Simulation summary

When the etch step (*NH)SiF3 + HF(g) + H2O(g) → *NH2 + H2O(g) + SiF4(g) (HF breaking the last Si-N back bond, with H2O as the proton's relay) on α-cristobalite SiO₂ cut along the (101) plane and hydroxylated to 4.9 Q³ Si–OH groups per nm² (in-plane cell area of 1.63 nm²) is calculated with HSE06-D3(BJ)//r2SCAN+rVV10 with a CCSD(T) cluster correction (remark: not checked against measurements; the reference surface relaxed to a lower form), the co-adsorption energy of both molecules before reaction (negative if bound) is -1.06 eV, the reaction energy (from the separated reactants to the separated products) is -0.51 eV and the reaction energy (from the separated reactants to the adsorbed products, before desorption) is -1.19 eV.

When the etch step (*N)3Si(OH) + H2O(g) + H2O(g) → (*N)2Si(OH)2 + *NH + H2O(g) (H2O breaking the Si-N back bond, with a second H2O as the proton's relay) on non-crystalline Si₃N₄ with surface concentrations [NH₂] = 4.3 nm⁻² and [NH] = 4.3 nm⁻² (at the silicon atom that originally has one 1.65 Å Si-O bond and 1.74, 1.75 and 1.77 Å Si-N bonds, losing the 1.75 Å bond, 1.16 nm² per cell) is calculated with r2SCAN+rVV10 (remark: not checked against measurements; one patch of a glass that a learned potential made; one site of one small amorphous model; the surface is metastable, as it has a lower form), the co-adsorption energy of both molecules before reaction (negative if bound) is -1.30 eV and the reaction energy (from the separated reactants to the separated products, at the best site found) is -0.81 eV.